With r²SCAN on r²SCAN+rVV10 geometries, we obtain for a surface Co atom (bonded to 7 Si, and to C of the adsorbate; 0.4 Å below the adsorbate-free surface's top heavy atom) beside intact adsorbed CF2 on clean Si-Co-Si trilayer-terminated CoSi2(111) (surface concentration Γ = 0.91 nm⁻²) (remark: at best metastable, as a reacted form is lower) a ground-state Bader charge of Co of -0.73 e and a Q_Bader of Co (final state, incl. core-hole charge) of -0.53 e.

Calculations on a surface Co atom (bonded to 9 Co, and to I of the adsorbate; 0.1 Å above the adsorbate-free surface's top heavy atom; one of 3 alike) beside reacted EtI (split into C2H5 (on Co) and I (on Co)) on bare Co(0001) surface (surface concentration Γ = 1.19 nm⁻²) with r²SCAN on r²SCAN+rVV10 geometries (remark: other products may be lower) yield a ground-state Bader charge of Co of 0.04 e, a Q_Bader of Co (final state, incl. core-hole charge) of -0.07 e, a ground-state μ_spin(Co) of 1.81 μ_B and a local spin moment m_s(Co) with the core hole present of 0.50 μ_B.

With r2SCAN meta-GGA, we obtain for vacancy-assisted Co migration in RuAl [Pm-3m, No. 221] (substitutional on the Al site, paired with V_Al) a cobalt Bader net charge in the minimum-energy state of 0.29 e, a magnetic moment of the cobalt atom in the minimum-energy configuration of 2.12 μ_B, a defect relaxation volume in the ground state of -2.3 Å3, a d_min(Co-Ru) in the lowest-energy configuration of 2.53 angstrom and a d_min(Co-Al) in the lowest-energy configuration of 2.93 angstrom.